Compound  Theory  Remark  ΔE_sub of Si relative to the most stable Si state there [eV]  Energy of the Si–vacancy pair on the Al lattice sites above the Si ground-state configuration there [eV]  Excess energy of interstitial or interstitialcy Si over the most favorable Si state there [eV]
grain boundary diffusion of Si along the Σ5 (310)[001] symmetric tilt grain boundary in fcc Al  r2SCAN  this method missed its lab check  0.00  0.47  0.20